Formula  System  Functional  Distance from the P atom to its nearest neighbour, B (charge -3) [Å]
h-BN  interstitial phosphorus atom  DD-RSH-CAM  1.95